Calculated properties

Compound; Case; Functional; Remark; Electron affinity [eV]
HfZrSe4; sheet, -1.5% uniaxial strain along a shortest lattice vector; DFT-PBEsol; -; 5.18
ScSbSe2Te; sheet, +1% biaxial strain in its plane; DFT (LDA); doubtful; 4.32
S2Sn; 2D sheet, at the lattice parameters of PtS2; rev-vdW-DF2; -; 5.21
SSeW; 2D sheet, uniaxial Δa/a_0 = +1.5%, with a the shortest lattice vector; DFT (r2SCAN); doubtful; 3.40
ZrSn2PtSe8; sheet; DFT-PBEsol; -; 5.46
GeSnSe4; sheet, +0.8% biaxial strain in its plane; DFT-PBE; -; 5.58
ordered AlSe0.5S0.5; 2D sheet, at the lattice parameters of Ga2SeS; DFT (r2SCAN); -; 3.88
Se6Sn2Ti; 2D sheet, +3% uniaxial strain along the shortest lattice vector, other dimensions fixed; DFT-PBE; -; 5.74
Mo2SSe3; sheet; DFT (r2SCAN); doubtful; 3.76
STeW; 2D sheet; DFT-PBE; doubtful; 3.07
MgO; 2D sheet; DFT (LDA); -; 1.62
ScSb3SeTe5; sheet; HSEsol; doubtful; 4.37
W2S3Se; sheet, +3% uniaxial strain along a shortest lattice vector; DFT (r2SCAN); doubtful; 3.64
MoSeTe; 2D sheet, uniaxial ΔL/L_0 = -1.2% along the in-plane direction orthogonal to a shortest lattice vector; DFT-PBE; -; 3.80
ordered In0.5Ga0.5S; 2D sheet; HSEsol; doubtful; 4.13
AsHg3ISe4; 2D sheet, under an in-plane biaxial strain of +2%; DFT-PBEsol; doubtful; 4.01
InS; 2D sheet; hybrid DFT (HSE06); -; 4.06
SnTe; sheet; DFT-PBE; doubtful: the k-points may have missed a band edge, or a crossing of bands; 3.41
SnCdS2; sheet, on the lattice of SnCdSe2; DFT-PBEsol; doubtful; 4.30
GeSe; 2D sheet; hybrid DFT (HSE06); -; 3.15
Al2NCl; sheet, +3% biaxial strain in its plane; DFT-PBE; -; 2.79
ordered W0.5Mo0.5S2; 2D sheet, uniaxial strain of +1.5% in the sheet plane, transverse to the shortest primitive vector, no Poisson relaxation; hybrid DFT (HSE06); -; 4.20
ordered W0.5Mo0.5Se1.5Te0.5; 2D sheet; DFT-PBE; doubtful; 3.97
Sb2Te3; sheet, -1.5% biaxial strain in its plane; DFT-PBE; -; 4.09